Computed values

dissociation of adsorbed CH₂N into adsorbed HCN and H on Ru(10-11) by r2SCAN+rVV10//rev-vdW-DF2 (remark: not checked against measurements) => reaction energy with each species adsorbed separately -0.34 eV
bare Cu(111), reaction Mo(MeCp)(CO)2(NO) → Mo(MeCp)(CO)2* + NO* (Mo(MeCp)(CO)2(NO) = dicarbonyl(methylcyclopentadienyl)(nitrosyl)molybdenum), 0.88 nm² cell by optB88-vdW//r2SCAN+rVV10 (remark: not checked against measurements; a structure isn't fully relaxed) => reaction energy before product desorption, relative to the separated reactants -0.76 eV
decomposition of chemisorbed or physisorbed AlH₂(CH₂CHCH₂) to surface-bound AlH(CH₂CHCH₂) and H on Al/Co-terminated CoAl(110) by RPBE//rev-vdW-DF2 (remark: this method puts whole depositions too far uphill) => reaction energy with each species adsorbed separately 0.25 eV
CHCHCCHCHC(a) → CCHCHC(a) + C₂H₂(a) on the cobalt (0001) surface by rev-vdW-DF2 (remark: not checked against measurements) => reaction energy with each species adsorbed separately -0.23 eV
decomposition of chemisorbed or physisorbed AlClI to surface-bound AlI and Cl on Al/Ni-terminated NiAl(110) by RPBE//rev-vdW-DF2 (remark: this method puts whole depositions too far uphill) => reaction energy with each species adsorbed separately 0.50 eV
amorphous HfO₂ with 6.7 OH per 100 Å² of surface, reaction O-H* + SiMe3(NMe2) → O-SiMe3* + HNMe2 (SiMe3(NMe2) = (dimethylamino)trimethylsilane), A = 1.19 nm² per cell by r2SCAN+rVV10 (remark: not checked against measurements; one patch of a glass that a learned potential made; other bonds change too) => ΔE, separated reactants → separated products -0.52 eV, reaction energy for desorption of the gaseous product 0.64 eV
the reaction Mo(CH3)Cl4* + H* → MoCl4* + CH4* on Mo(321) by rev-vdW-DF2 (remark: this method puts whole depositions too far uphill) => reaction energy with each species adsorbed separately -0.23 eV
the reaction O3* → O2* + O* on Ir(211) by rev-vdW-DF2 (remark: not checked against measurements; a stray imaginary mode, so a lower structure may lie near) => reaction energy with each species adsorbed separately -2.93 eV
the reaction cyclo[CCH(O)CH2CH2CCHCH2CH2]* → cyclo[CCH(O)CH2CH2CCHCH2CH]* + H* on Rh(111) by rev-vdW-DF2 (remark: not checked against measurements) => reaction energy with each species adsorbed separately -0.41 eV
bare W(110), reaction MoF6 → MoF5* + F* at a full inhibitor layer of butanethiol (bound by BuSH → C4H9* + S* + ½ H2; 2.7 per nm²), less one molecule per cell,, 1.48 nm² cell by r2SCAN+rVV10 (remark: not checked against measurements) => reaction energy before product desorption, relative to the separated reactants -4.21 eV
methylated a-SiO₂ (SiOCH model) with 2.8 Si-CH₃ and 1.4 OH per nm², reaction C8H18O3P* + H2 → OctPO3H2 + H* at a full inhibitor layer of octylphosphonic acid (bound by OctPO3H2 + OH* → PC8H18O3* + H2O; 0.7 per nm²), A = 1.45 nm² per cell by ωB97M-V//r2SCAN+rVV10 (remark: r2SCAN+rVV10 missed its lab check on layers' densities and losses; one patch of a glass that a learned potential made; the slab may have a lower form) => reaction energy before product desorption, relative to the separated reactants 0.94 eV, ΔE, separated reactants → separated products 1.81 eV, reaction energy for desorption of the gaseous product 0.87 eV
fluorinated monoclinic ZrO2(-111), with 18.0 F per nm², ligand transfer F* + AlCl(CH3)2 → Cl* + AlF(CH3)2, which hands Cl to a top Zr atom (originally bonded to 5 F and 3 O), 1.33 nm² cell by HSE06-D3(BJ)//r2SCAN+rVV10 (remark: not checked against measurements; other bonds change too; the product has a lower form; the starting site has a lower form; the surface is metastable, as it has a lower form) => E_rxn, isolated reactants to isolated products 0.89 eV, desorption energy of the gaseous reaction product 2.36 eV